First-principles data

- Sr2ZrTiO6 (P4/m, No. 83): MACE-MPA-0+D3(BJ) (machine-learned potential) bulk modulus 164 GPa
- Hf3ZrO8 (P1, No. 1): MACE-MPA-0 (machine-learned potential) energy of formation -3.68 eV per atom
- rock salt NaF, (0 0 1) surface plane, 6.9 Å thick layer: GGA-PBEsol electron affinity 1.09 eV
- MgTiCo6C2 (P4/mmm, No. 123), neutral antisite Ti on the Mg sublattice (Ti_Mg), 40-atom cell, chemical potentials of the pure elements: SevenNet-0 (machine-learned potential) defect formation energy -0.90 eV
- CdZn4S4Te (R3m, No. 160), (0 1 0) surface plane, 6.0 Å thick layer: GGA-PBEsol calculated smallest direct gap 2.066 eV
- 4H-SnS2: PBE+D3 (remark: doubtful: it includes the strain energy of another functional's geometry) energy of formation -0.47 eV per atom [lab value: SnS2 (P-3m1): formation enthalpy -154 kJ/mol, or -0.532 eV/atom (298 K)]
- Ir2PtPdSi4 (Pm, No. 6), neutral native Pd interstitial (Pd_i), 32-atom cell, chemical potentials of the pure elements: PET-MAD-S 1.6 (machine-learned potential) defect formation energy 2.41 eV
- In4GaSb5 (R3m, No. 160): SevenNet-l3i5 (machine-learned potential) elastic constant C44 11.44 GPa